r2SCAN+D4 predicts that LiZn2GaS4 (I-42m) (remark: without LO-TO splitting) has a top zone-centre optical mode of 409 1/cm.

PBEsol gives CdHe2TiF6 (Fm-3m) (remark: without LO-TO splitting) a top zone-centre optical mode of 653 1/cm.

MACE-MPA-0 (machine-learned potential) predicts that CdZn6S7 (R3m) (remark: without LO-TO splitting) has a top zone-centre optical mode of 322 1/cm.

PBEsol gives Cs2AuI (R-3m) (remark: without LO-TO splitting) a top zone-centre optical mode of 66 1/cm.